DFT results

Tellurium on a lattice site complexed with fluorine at an interstitial site (Te_Si–Fᵢ) in diamond cubic silicon (charge 0, spin 1/2, about C3v symmetry, nucleus: Si with 3 Si at 2.34 Å and 1 Te at 2.61 Å, with the most spin, mean of 3 alike) was studied in PBEsol on HSE06 geometries (remark: the cell is far too small for this state; sensitive to the k-mesh; the isotropic part lacks core polarization), where its ²⁹Si isotropic hyperfine coupling constant equals -5.12 MHz and its ²⁹Si anisotropic HFCC A_aniso (A∥ = A_iso + 2A_aniso) equals -5.01 MHz.
A beryllium-for-silicon substitution complexed with a beryllium-for-silicon substitution (Be_Si–Be_Si) in 4H-silicon carbide [P6₃mc] (4H polytype, charge -1, spin 1/2, on the hexagonal site of Si and the hexagonal site of Si, about C1 symmetry, nucleus: Si with 4 C at 1.87 to 1.89 Å, 1.87 Å from the atom with the most spin) was studied in r2SCAN on HSE06 geometries (remark: the isotropic part lacks core polarization), where its ²⁹Si isotropic hyperfine coupling constant equals 21.5 MHz and its ²⁹Si anisotropic HFCC A_aniso (A∥ = A_iso + 2A_aniso) equals 0.54 MHz.